We ran MACE-MPA-0 (machine-learned potential) on AlInO3 (11-20) (#161) (7.8 Å slab) and found that its E_surf is 1.22 J/m^2.
We ran PET-OMAD-S (machine-learned potential) on the (100) surface of HfZr2Ti3N6 (C2/m) (4.7 Å film) and found that its E_surf is 2.84 J/m^2.